Computed values

Task: estimate the r2SCAN molecular dynamics result for one impact of a neutral 36 eV Ar atom on graphite(0001) surface (incidence: normal, impact parameters: 0.08 Å and 1.36 Å (two first-layer C atoms), slab temperature: 0 K, depth origin: topmost host atom, positive downward) (remark: one trajectory, not a mean).
Answer: instantaneous separation r between the projectile and its nearest neighbour at 1 fs 3.42 Å, instantaneous separation r between the projectile and its nearest neighbour at 5.9 fs 2.77 Å, instantaneous separation r between the projectile and its nearest neighbour at 10.9 fs 2.14 Å, instantaneous separation r between the projectile and its nearest neighbour at 16.2 fs 1.59 Å, instantaneous separation r between the projectile and its nearest neighbour at 21.7 fs 1.37 Å and instantaneous separation r between the projectile and its nearest neighbour at 24.6 fs 1.47 Å

Task: estimate the r2SCAN molecular dynamics result for one impact of a neutral 35 eV Ar atom on amorphous SiO2 with 1.4 free OH groups per nm² (incident along the normal, aimed at a point 0.1 Å from the highest Si atom, on a line that passes 1.28 Å from O at the top and 1.96 Å from H 0.1 Å above the top, slab at 0 K, depths below the host's highest atom, negative above it) (remark: one trajectory, not a mean; a learned potential made the glass).
Answer: instantaneous separation r between the projectile and its nearest neighbour at 39.8 fs 2.11 Å, instantaneous separation r between the projectile and its nearest neighbour at 56.2 fs 2.73 Å, instantaneous separation r between the projectile and its nearest neighbour at 71 fs 3.47 Å and instantaneous separation r between the projectile and its nearest neighbour at 86 fs 3.65 Å

Task: estimate the r2SCAN molecular dynamics result for one impact of a neutral 25 eV He atom on bare W(100) (incident along the normal, on a line that passes 1.65 Å from W at the top and 1.80 Å from W at the top, slab at 0 K, depths below the host's highest atom, negative above it) (remark: one trajectory, not a mean).
Answer: instantaneous separation r between the projectile and its nearest neighbour at 0.4 fs 3.49 Å, instantaneous separation r between the projectile and its nearest neighbour at 2.3 fs 2.93 Å, instantaneous separation r between the projectile and its nearest neighbour at 4.1 fs 2.42 Å, instantaneous separation r between the projectile and its nearest neighbour at 6.1 fs 2.00 Å, instantaneous separation r between the projectile and its nearest neighbour at 8 fs 1.72 Å and instantaneous separation r between the projectile and its nearest neighbour at 10.1 fs 1.44 Å

Q: What does r2SCAN molecular dynamics give for one impact of a neutral 25 eV Ar atom on monolayer of MoS2 (incident along the normal, aimed at a point 0.1 Å from the highest Mo atom, on a line that passes 1.77 Å from S at the top and 1.80 Å from S at the top, slab at 0 K, depths below the host's highest atom, negative above it) (remark: one trajectory, not a mean)?
A: The instantaneous separation r between the projectile and its nearest neighbour at 1.2 fs is 3.72 Å, the instantaneous separation r between the projectile and its nearest neighbour at 7.1 fs is 3.16 Å, the instantaneous separation r between the projectile and its nearest neighbour at 13.1 fs is 2.65 Å, the instantaneous separation r between the projectile and its nearest neighbour at 19.4 fs is 2.24 Å, the instantaneous separation r between the projectile and its nearest neighbour at 27 fs is 2.04 Å and the instantaneous separation r between the projectile and its nearest neighbour at 38.4 fs is 1.84 Å.

Q: What does r2SCAN molecular dynamics give for one impact of a neutral 6.8 eV Xe atom on pristine platinum (111) surface (incident axis tilted 45° from the surface normal, two top-layer Pt atoms 0.44 and 1.89 Å off axis, slab T = 0 K, depth from the top host atom (+ below, − above)) (remark: one trajectory, not a mean)?
A: The instantaneous separation r between the projectile and its nearest neighbour at 130.1 fs is 2.21 Å, the instantaneous separation r between the projectile and its nearest neighbour at 136.1 fs is 2.21 Å, the instantaneous separation r between the projectile and its nearest neighbour at 194.8 fs is 3.22 Å, the instantaneous separation r between the projectile and its nearest neighbour at 222.9 fs is 3.67 Å, the instantaneous separation r between the projectile and its nearest neighbour at 251 fs is 3.96 Å and the instantaneous separation r between the projectile and its nearest neighbour at 307.3 fs is 4.65 Å.

Task: estimate the r2SCAN molecular dynamics result for one impact of a neutral 15 eV Ar atom on pristine molybdenum (110) surface (perpendicular incidence, nominal impact point 0.1 Å from the midpoint of the top layer's widest interatomic gap, incidence axis 1.56 and 1.72 Å from Mo atoms in that layer, T_s = 0 K, depth zero at the host's topmost atom and increasing into the bulk) (remark: one trajectory, not a mean).
Answer: instantaneous separation r between the projectile and its nearest neighbour at 1.3 fs 4.24 Å, instantaneous separation r between the projectile and its nearest neighbour at 8.9 fs 3.64 Å, instantaneous separation r between the projectile and its nearest neighbour at 16.6 fs 3.07 Å, instantaneous separation r between the projectile and its nearest neighbour at 24.4 fs 2.53 Å, instantaneous separation r between the projectile and its nearest neighbour at 32.9 fs 2.08 Å and instantaneous separation r between the projectile and its nearest neighbour at 41.6 fs 1.90 Å

Task: estimate the r2SCAN molecular dynamics result for one impact of a neutral 12 eV H atom on bare Si(100) p(2x2) slab with tilted dimers (incident along the normal, aimed at a point 0.1 Å from the middle of the widest gap between the top atoms, on a line that passes 2.00 Å from Si 1.4 Å below the top and 0.10 Å from Si 2.7 Å below the top, slab at 0 K, depths below the host's highest atom, negative above it) (remark: one trajectory, not a mean).
Answer: instantaneous separation r between the projectile and its nearest neighbour at 0.2 fs 3.05 Å, instantaneous separation r between the projectile and its nearest neighbour at 1.5 fs 2.61 Å, instantaneous separation r between the projectile and its nearest neighbour at 2.8 fs 2.26 Å, instantaneous separation r between the projectile and its nearest neighbour at 4.1 fs 1.65 Å, instantaneous separation r between the projectile and its nearest neighbour at 5.4 fs 1.03 Å and instantaneous separation r between the projectile and its nearest neighbour at 6.4 fs 0.83 Å

Q: What does r2SCAN molecular dynamics give for one impact of a neutral 5 eV H atom on pristine copper (111) surface (0° off normal, aimed 0.1 Å from the uppermost Cu, initial line of flight 0.10 Å from top Cu and 1.36 Å from Cu at depth 2.1 Å, T_sub = 0 K, depth w.r.t. the uppermost host atom (+ below, − above)) (remark: one trajectory, not a mean; leaves out the loss to the electrons, which may be larger)?
A: The instantaneous separation r between the projectile and its nearest neighbour at 0.3 fs is 2.81 Å, the instantaneous separation r between the projectile and its nearest neighbour at 2.2 fs is 2.18 Å, the instantaneous separation r between the projectile and its nearest neighbour at 4 fs is 1.55 Å, the instantaneous separation r between the projectile and its nearest neighbour at 6.2 fs is 0.91 Å, the instantaneous separation r between the projectile and its nearest neighbour at 6.5 fs is 0.91 Å and the instantaneous separation r between the projectile and its nearest neighbour at 8.5 fs is 1.49 Å.

Task: estimate the r2SCAN molecular dynamics result for one impact of a neutral 50 eV Ar atom on bare monoclinic HfO2(-111) (incident along the normal, on a line that passes 0.83 Å from O 1.0 Å below the top and 1.46 Å from Hf 1.5 Å below the top, slab at 0 K, depths below the host's highest atom, negative above it) (remark: one trajectory, not a mean).
Answer: instantaneous separation r between the projectile and its nearest neighbour at 26.5 fs 1.64 Å, instantaneous separation r between the projectile and its nearest neighbour at 31.8 fs 1.85 Å, instantaneous separation r between the projectile and its nearest neighbour at 93.7 fs 2.21 Å, instantaneous separation r between the projectile and its nearest neighbour at 214.4 fs 2.27 Å, instantaneous separation r between the projectile and its nearest neighbour at 279.7 fs 2.55 Å and instantaneous separation r between the projectile and its nearest neighbour at 339.9 fs 3.99 Å